| Formula | Case | Functional | Remark | log10 θ_mol,eq (fractional, non-reactive) at 250 °C |
|---|---|---|---|---|
| amorphous HfO₂ with 6.7 OH per nm² plus the O-MoO₂Br* groups left by O-H* + MoO₂Br₂ → O-MoO₂Br* + HBr | H2 adsorbed, 1.19 nm² surface unit cell, gas-phase pressure of 10 Pa | transition-state theory on rev-vdW-DF2//r²SCAN+rVV10 | not checked against measurements; one patch of a glass that a learned potential made | -7.7 |